BiIn2Se4 in Imma, phosphorus at the selenium position (next to 1 Bi and 3 In), 1 in 16 by r2SCAN meta-GGA → density of states within about 0.4 eV of the Fermi level 0.210 states/eV per atom